Computed values

* gaseous MnH(CO)2, name: dicarbonylhydridomanganese: G0W0@ωB97X-D3(BJ)//ωB97X-D3(BJ) (remark: not checked against measurements; a ground state's spin is unsure) binding energy of occupied level 13 counted down from the HOMO, degenerate levels counted once 19.6 eV, binding energy of occupied level 14 counted down from the HOMO, degenerate levels counted once 35.4 eV
* HfZrO4 [Pc], Al on Zr's site next to Ta on Hf's site, polar orthorhombic phase, Hf and Zr in alternate (001) planes, charge +1, spin 1/2, about C1 symmetry, nucleus: Al with 6 O at 1.92 to 1.98 Å, part of the defect, 1.96 Å from the atom with the most spin: PBEsol on HSE06 geometries (remark: a lower, rearranged state exists) aluminum-27 nuclear quadrupole coupling eQV_zz/h 3.17 MHz, net spin within the atom's Voronoi cell -0.007 electrons
* interstitial O near the interface of ZrO₂/SiO₂ on Si(001), 0.2 Å into the amorphous SiO2 from interface 3, the second interface of SiO2 with ZrO2, bonded to 1 O + 2 Zr at charge 0, bonded to 2 Zr at charge -2: TASK (remark: one site in one model; one charge is only metastable; the defect moves or rebonds away from this site; not converged with the cell's size; its depth differs with its charge; the same calculation in HSE06 missed its lab check) 0/-1 trap level above the silicon valence band edge -1.11 eV, 0/-2 trap level above the silicon valence band edge -1.25 eV, -1/-2 trap level above the silicon valence band edge -1.40 eV
* a single Mg adatom on Re(0001): r²SCAN+rVV10 (remark: this method missed its lab check on metal adatoms) adatom adsorption energy, E_ads = E(slab+atom) − E(slab) − E(atom) -2.600 eV
* NiAl [Pm-3m], C_Ni–O_Ni defect pair, with both C and O off-center,, CsCl type structure, 108-site supercell, 2.76 Å apart, on lattice sites 2.86 Å apart, sharing 2 host neighbours, C beside 1 Ni and 4 Al, O beside 4 Al and 1 Ni: r2SCAN V_rel(pair) − ΣV_rel(isolated defects) 0.4 Å^3, greatest distance moved by a host atom 0.32 Å, net Bader charge of carbon -2.45 e, d_min(C-Ni) 1.95 Å, off-center displacement of C 1.15 Å, net Bader charge of oxygen -1.71 e
* AlN(0001) with H₂O adsorbed on a quarter of the first-layer Al atoms and OH on all the others, surface O atom (bonded to H and Al, and to Hf of the adsorbate; donating an H bond to O; 0.1 Å above the adsorbate-free surface's top heavy atom) beside reacted Hf(NMe2)4 (turned into C8H26HfN4 (with H2 from the slab, on O)), coverage 1.00 per nm²: HSE06 ΔSCF on r²SCAN+rVV10 geometries (remark: its lab check passed, but had no case like this; the slab has an unscreened polarization field; the surface is metastable, as it has a lower form; the slab's own field lowers the top's lines by roughly 0.55 eV against the substrate's; other products may be lower) binding energy E_b of the oxygen 1s level with respect to the vacuum level of the surface without adsorbates (calibrated to one measured line) 537.03 eV
* the aqueous cleavage of the Si-O bond of Si(OH)2-O in the ring Si(OH)2O(SiH2O)4 (a cluster model of SiO2) by two HF, 3 further explicit waters, etchant at 1 mol/L, its parts already together, associative path: ωB97M-V/C-PCM//B3LYP-D4 (remark: this method missed its lab check) free energy of the pre-reaction complex with respect to the isolated reactants at 25 °C 36.1 kJ/mol, Gibbs free energy of the first transition state (Si-F bond formation and 2 H transfers) relative to the separated reactants at 25 °C 60.3 kJ/mol, Gibbs energy change from the separated reactants to the first intermediate (adduct) at 25 °C 47.0 kJ/mol, ΔG(separated reactants → TS2) at 25 °C (H transfer) 48.8 kJ/mol, second-intermediate free energy referenced to the free reactants (adduct, 25 °C) 39.3 kJ/mol, Gibbs free energy change from the separated reactants to the product complex at 25 °C 14.2 kJ/mol
* Hf₀.₂₅Zr₀.₇₅O₂:Ti (6.25 cat%) in the monoclinic P21/c phase, stress-free, one quasi-random Zr23Hf7Ti2O64 cell: HSE06 on r²SCAN+rVV10 geometries (remark: not checked against measurements) calculated band gap (counting any defect levels) 4.6 eV
* EtCp ligand dissociation, Al(CH₃CH(CH₂)CH₃)2(EtCp)* → Al(CH₃CH(CH₂)CH₃)2* + (EtCp)*, on the Al-terminated Ni₂Al₃(10-11) surface: r²SCAN+rVV10//rev-vdW-DF2 (remark: the same calculation in rev-vdW-DF2 missed its lab check) E_a,app (from the gas-phase reactant) -2.02 eV
* nickel interstitial in amorphous Si₄O₅N₂, charge +1, mean over cells: DD-PBE0 on r²SCAN geometries (remark: not checked against measurements; a learned potential made the glass) migration barrier over 10 Å from the lowest-energy site 1.64 eV
* Ni3Si [Pm-3m], Fe migration by the vacancy mechanism, on Ni's site, paired with a vacancy of Ni: PBEsol on r²SCAN geometries (remark: not checked against measurements) binding energy of the solute–vacancy pair (positive values mean binding) 0.02 eV
* short-circuited TiN(111)/ZrO₂(001)/TiN(111) capacitor with a polar Pca2_1 film and Ti-terminated electrodes, 8 cation planes thick, rock-salt TiN strained to fit the film, abrupt single-domain model, polarization counted from cubic fluorite, with 1/2 F added for each outermost cation at its top interface, polarized toward the top interface: TASK on r²SCAN+rVV10 geometries (remark: not checked against measurements) out-of-plane internal field E_int in the film (positive if parallel to the polarization) -0.1 MV/cm